Simulation summary

tetragonal NbW8 (I4/mmm, tetragonal) by BEEF-vdW (remark: doubtful: it includes the strain energy of another functional's geometry) → formation energy -0.02 eV/atom
Hf2S3Se (P21/m) by MGGAC → calculated energy gap 1.46 eV
tetragonal Cd4Se5Sn (100) surface (I4/mmm, tetragonal), 6.0 Å film by EV93 (remark: doubtful) → density of states N(E) averaged over approximately E_F ± 0.2 eV 0.283 states/eV per atom
TaMoS3Te (P2/m), sheet, 2 layers by HSE → density of states N(E) averaged over approximately E_F ± 0.2 eV 0.348 states/eV per atom
monoclinic CsMoO3 (001) surface (P21/m, monoclinic), 14.2 Å film by HSE → maximum atom-resolved spin moment 0.911 μB
tetragonal Ca2Cu4PSi3 (P4mm, tetragonal), neutral Si vacancy (V(Si)) (site 1 of 3), 30-atom cell by r²SCAN → average outward relaxation of the first-neighbor shell around the defect 0.066 Å, maximum atomic displacement in the host lattice 0.083 Å
Sc3CoIn (P63/mmc), (10-10) surface, 17.7 Å film by r2SCAN+rVV10 (remark: doubtful: it includes the strain energy of another functional's geometry) → surface formation energy 1.15 J/m2
Ba3MgZn5Sb6 (P31m) by r²SCAN → calculated energy gap 0.19 eV